Computed values

Calculations on a single Co adatom on the Ta_0.75Ge_0.25 top layer of Ta(110) with r²SCAN+rVV10 (remark: probably depends on the cell's size; the clean slab's structure differs between functionals; the added element's arrangement is assumed) yield a d_min(adatom–Ta) at the saddle point of the lowest-energy hopping path of 2.35 Å, an adatom height at the transition state of the easiest hop, relative to the clean surface's outermost atom of 1.83 Å, a Bader charge at the saddle point of the lowest-barrier hop of -0.39 e and an unsigned Hirshfeld spin moment of the adatom in the transition state for the easiest hop of 1.92 Bohr magnetons.